{"formula": "the reaction SiH3Cl* → SiH3* + Cl* on Si-terminated tetragonal WSi2(112)", "xc": "optB88-vdW//rev-vdW-DF2", "remark": "not checked against measurements", "reaction energy relative to isolated adsorbed species, without coadsorbate interactions [eV]": -1.26}
{"formula": "amorphous SiO2 film surface with an areal OH density of 4.1/nm²", "case": "reaction O-H* + HfCp(NMe2)3 → O-Hf(C5H5)(NMe2)2* + HNMe2 (HfCp(NMe2)3 = (cyclopentadienyl)tris(dimethylamido)hafnium) at a full inhibitor layer of acetic acid (bound by AcOH + OH* → C2H3O2* + H2O; 3.4 per nm²), less one molecule per cell,, surface cell area 1.45 nm²", "xc": "ωB97M-V//r2SCAN+rVV10", "remark": "not checked against measurements; one patch of a glass that a learned potential made; the slab has a lower form", "adsorbed-product state energy with respect to the isolated reactants [eV]": -1.86, "overall reaction energy, separated reactants to separated products [eV]": -1.29}
{"formula": "reaction Rh(Cp)* → Rh* + (Cp)* on Rh(111) precovered with 7.9 CO per nm²", "case": "supercell area of 1.01 nm²", "xc": "RPBE//rev-vdW-DF2", "remark": "this method puts whole depositions too far uphill", "reaction energy relative to isolated adsorbed species, without coadsorbate interactions [eV]": 1.68}
{"formula": "the reaction IrCp(CO)2* + H* → Ir(CO)2* + CpH* on Al/Ir-terminated IrAl(110)", "xc": "r2SCAN+rVV10//rev-vdW-DF2", "remark": "this method puts whole depositions too far uphill", "reaction energy relative to isolated adsorbed species, without coadsorbate interactions [eV]": -0.30}